Simulation summary

[rev-vdW-DF2] CH3CNCH3 adsorbed on Ru/Si-terminated CsCl-type RuSi(110) (remark: this method missed its lab check): formation energy (against CH4(g), NH3(g) and H2(g)) = 2.51 eV
[harmonic transition-state theory on r²SCAN+rVV10//rev-vdW-DF2] the reaction CHCCC* → CHC* + C2* on Mo(321) (remark: the same calculation in rev-vdW-DF2 missed its lab check on barriers): log10 of the forward rate constant in s⁻¹ (200 °C) = 9.3, log10 of the forward rate constant in s⁻¹ (300 °C) = 10.0, log10 of the forward rate constant in s⁻¹ (400 °C) = 10.5, log10 of the backward rate constant in s⁻¹ (300 °C, per site at unit coverages) = 1.3